DFT results

## Pd10InHgSe2 in I4/mmm, -2% biaxial strain in the (001) plane
DFT-r2SCAN results
density of states within about 0.4 eV of the Fermi level: 0.335 states/eV per atom

## In2Ag6Ni3 in C2/m, no. 12
AM05 results
density of states within about 0.4 eV of the Fermi level: 0.574 states/eV per atom

## BiPtSe in Pmn2_1, no. 31, +0.75% shear strain between [001] and [100]
WC results
density of states within about 0.2 eV of the Fermi level: 0.530 states/eV per atom

## Pd9Fe2Mg in I4/mmm, no. 139, I4/mmm order with 56% unlike pairs
MACE-MPA-0 (machine-learned potential) results
energy relative to the P4/mmm order: 6.655 meV/atom

## Ti2BaCaO6 in P4mm, no. 99, on the lattice of CaPbTi2O6
DFT-PBEsol results
shear modulus (Hill average): 49.39 GPa
Young's modulus (Hill average): 126.7 GPa
elastic constant C11: 313.4 GPa
elastic constant C12: 136.4 GPa
elastic constant C13: 95.00 GPa

## CuIr6Ti5 in Immm, no. 71
DFT-PBEsol results
calculated band gap: 0.00 eV

## GaAsO4 in P2_1/c, no. 14
vdW-DF-cx results
mean electron effective mass: 0.24 m_e

## ScInS2 in R3m, at 3 GPa
DFT-PBEsol results
volume: 20.4 Å³/atom

## Sn2LaKO6 in I-42m, no. 121
MACE-MPA-0 (machine-learned potential) results
lowest optical phonon at the zone centre (negative if imaginary): -111.3 cm⁻¹

## Al3Ga4Sb2As5 in R3m, no. 160
GFN1-xTB (tight binding) results
volume: 24.2 Å³/atom

## NbF4 in I4/mmm, no. 139
DFT-r2SCAN results
remark: doubtful: the average over energy may be far from the value at the Fermi level itself, and can even change the other way
density of states within about 0.2 eV of the Fermi level: 0.428 states/eV per atom

## AlNi8 in I4/mmm, no. 139
EAM (force field) results
bulk modulus: 156 GPa

## Ba2Mg6Si2Ge in Cm
DFT-PBEsol results
density of states within about 0.4 eV of the Fermi level: 0.400 states/eV per atom

## CaSrO2 in P-3m1, no. 164
DFT-r2SCAN results
volume: 15.3 Å³/atom

## Hf4Zr4CN in C2/m
DFT-r2SCAN results
density of states within about 0.2 eV of the Fermi level: 0.764 states/eV per atom

## ZrBi3AuNa2S8 in C2/m, no. 12, on the lattice of Na2AgBi3ZrS8
DFT-HSE06 results
calculated smallest direct gap: 1.644 eV